Task: estimate the RPBE on r2SCAN geometries result for one impact of a neutral 25 eV Ne atom on Si(100)-(2×1), with one F on each dimer atom (incident along the normal, aimed at a point 0.1 Å from the highest Si atom, on a line that passes 0.59 Å from F 1.5 Å above the top and 0.10 Å from Si at the top, slab at 0 K) (remark: not checked against measurements; one trajectory, not a mean).
Answer: lasting energy change (of the relaxed slab and whatever left it, at rest, over the untouched slab and the free projectile) 3.17 eV

Task: estimate the RPBE ΔSCF on r2SCAN+rVV10 geometries result for a surface Co atom (bonded to H and 9 Co, and to B of the adsorbate; 0.1 Å above the adsorbate-free surface's top heavy atom; one of 2 alike) beside the adsorbed product of the step B2H6 → H* + B2H5* (B2H6 dissociates at its B-H bond) on clean (0001) surface of cobalt (coverage 1.19 per nm²) (remark: its lab check passed, but had no case like this; the product may have lower forms; about the mean of a spin-split line).
Answer: core-level Co 2p3/2 binding-energy shift (relative to the substrate's own line) -0.10 eV

Q: What does PBEsol give for Mg at the Ir/α-Al2O3 coincidence phase boundary, (111) plane of Ir against the Al-terminated (0001) plane of α-Al2O3 (one solute atom per 0.77 nm², matched at 3:1 surface cells, rotated by 30°, Al2O3 strained by -1.1% and -1.1%) (remark: not checked against measurements; an idealized interface, with no sites tried inside the Al2O3; the cell's two interfaces act on each other across the thin layer)?
A: The segregation energy from a substitutional site in bulk Ir (negative if bound) (most stable site) is -0.48 eV.

Task: estimate the r2SCAN+rVV10 result for an N atom (bonded to O, and to 4 Cu of the surface) of intact adsorbed NO on clean (100) surface of copper (coverage 0.99 per nm²).
Answer: bond length N-O 1.23 Å, shortest bond length N-Cu (to the surface) 2.06 Å, longest bond length N-Cu (to the surface) 2.07 Å and height above the adsorbate-free surface's top heavy atom 1.1 Å

Q: What does HSE06-D3(BJ)//r2SCAN+rVV10 give for the reaction O-H* + TiCl4 → O-TiCl3* + HCl (first ligand exchange) on hydroxylated α-Al2O3(1-102) with 4.1 terminal and 4.1 bridging OH per nm² (1.22 nm² cell) (remark: not checked against measurements)?
A: The adsorption energy before reaction (negative if bound) is -1.88 eV.

Task: estimate the LAK on r2SCAN geometries result for an O atom (bonded to 2 In and 1 Zn; 3.41 Å from the defect) at interstitial H (charge +1; as a hydroxyl; nearest metals In at 2.6 Å, Ga at 2.7 Å, In at 2.7 Å, In at 3.3 Å and In at 3.4 Å) in amorphous InGaZnO_x (In/Ga/Zn molar ratio 10/1/1) (remark: such values missed their lab check; a learned potential made the glass; includes a lasting rearrangement of the glass).
Answer: quadrupole coupling C_Q of ¹⁷O 4.54 MHz

Task: estimate the ωB97X-D3(BJ) result for IrH(CO)3 + Si2H6 → IrH(SiH3)2(CO)3 (gas phase, oxidative addition).
Answer: Hirshfeld charge on the Ir in the first reactant -0.10 e, Si-Si distance (reacting bond in the second reactant) 2.33 Å, Si-Si Mayer bond order (reacting bond in the second reactant) 0.95 and Hirshfeld charge on the Si at the reaction site in the second reactant 0.2 e

Task: estimate the RPBE on rescaled r2SCAN geometries result for an added helium atom in amorphous Ta2N (in one cell, at the highest saddle of the easiest endless path, with nearby atoms Ta 1.90, Ta 2.00, Ta 2.30 Å away, without zero-point energy) (remark: not checked against measurements; for H in metallic glasses such barriers are mostly above the measured ones; a learned potential made the glass).
Answer: activation energy of permeation (per atom, from He gas) 3.98 eV and activation energy of diffusion 2.66 eV

Task: estimate the r²SCAN result for an O atom (bonded to 1 Ga and 2 Zn; 2.90 Å from the defect) at interstitial H (charge +1; as a hydroxyl; nearest metals Zn at 2.3 Å, Ga at 2.5 Å, Ga at 2.6 Å, Zn at 2.7 Å and Ga at 3.1 Å) in amorphous InGaZnO_x (In/Ga/Zn molar ratio 1/3/6) (remark: such values missed their lab check; a learned potential made the glass).
Answer: quadrupole coupling C_Q of ¹⁷O 4.60 MHz and field-gradient asymmetry η 0.36

Q: What does PBE0-D3(BJ) on r2SCAN+rVV10 geometries give for the reaction Ti-O + HF → Ti-F + H-O of one molecule with one Ti-O bond in amorphous SrTiO3 (at one 1.79 Å bond picked for a low transition state, with the attacked Ti bonded to 5 O, and the leaving O to 2 Ti and 1 Sr at angles of 106° and 157° to the bond) (remark: a learned potential made the glass)?
A: The computed gap of the cell at Γ (before the molecule comes) is 5.65 eV.

Task: estimate the r2SCAN on HSE06 geometries result for a Ca–Li defect pair (Ca_Ga–Li_i) in wurtzite GaN [P6_3mc, hexagonal] (charge +1, spin 1/2, about Cs symmetry, nucleus: Ga with 4 N at 1.93 to 1.95 Å, 3.27 Å from the atom with the most spin) (remark: the isotropic part lacks core polarization; in a test radical the isotropic part was over 25% off the all-electron value).
Answer: isotropic ⁶⁹Ga hyperfine coupling a -13.2 MHz and axial ⁶⁹Ga hyperfine coupling b (A∥ = a + 2b) 0.56 MHz

Task: estimate the LAK ΔSCF on r2SCAN geometries result for an In atom (neighbours O at 2.03, 2.12, 2.12, 2.25 and 2.31 Å; nearest metal Ga at 2.99 Å; 2.46 Å from the defect) at an O vacancy (charge +2; the missing O was bonded to 3 In and 1 Ga; nearest metals In at 2.4 Å, In at 2.5 Å, In at 2.5 Å, Ga at 2.5 Å and Ga at 3.2 Å) in amorphous In-Ga-Zn oxide (In:Ga:Zn = 1:4:1) (remark: not checked against measurements; a learned potential made the glass; includes a lasting rearrangement of the glass; without the cell's charged background, about 0.2 eV higher per unit of positive charge).
Answer: core-level In 3d binding-energy shift (relative to its element's mean in the defect-free film) 0.17 eV

Q: What does r2SCAN with HSE06 band edges give for a La-for-Zn substitution (La_Zn) in Zn4SeS3 [P-43m, cubic] (an ordered alloy, in the growth that favours it most, with chemical potentials relative to the elements of -3.35 eV for La and -0.01 eV for Zn) (remark: not converged with the cell's size; not checked against measurements)?
A: The formation energy with Fermi level at valence band top (charge +1) is 0.17 eV, the formation energy with Fermi level at valence band top (charge -1) is 6.28 eV and the formation energy with Fermi level in mid gap is 1.68 eV.

Task: estimate the r2SCAN on HSE06 geometries result for a Mg–H defect pair (Mg_Al–H_i) in 2H-AlN (charge -1, spin 1/2, about Cs symmetry, nucleus: N with 4 Al at 1.89 to 1.92 Å, 2.32 Å from the atom with the most spin) (remark: this charge is never the stable one).
Answer: quadrupole coupling eQVzz/h of ¹⁴N 0.05 MHz and net spin on the atom (in its Voronoi cell) 0.054 electrons

Q: What does r2SCAN+rVV10 give for one NH3 molecule in As2Se3 with an amorphous structure (at one cell's lowest site, centred 1.93 Å from the nearest atom of the undisturbed glass, closest contact N to As 2.05 Å, at rest) (remark: a learned potential made the glass; bonds of the glass change)?
A: The Bader charge of the molecule is 0.18 e, the longest bond length in the molecule is 1.035 Å, the largest displacement of an atom of the glass is 1.23 Å and the strain energy of the glass is 0.80 eV.

Task: estimate the PBEsol result for the band of the Mo-O stretch of O bonded to Mo (one mode per cell) at the reacting site before the step O-H* + O-MoOCl3* → (O)2MoOCl2* + HCl (earlier: MoOCl4 binds at O-H and loses Cl as HCl) on OH-terminated amorphous SiO2 (4.1 OH nm⁻²) (1.5 nm² cell) (remark: not checked against measurements; one small patch, and a learned potential made the glass; rough, from few k-points).
Answer: infrared intensity (per cell, summed over both in-plane directions) 95 km/mol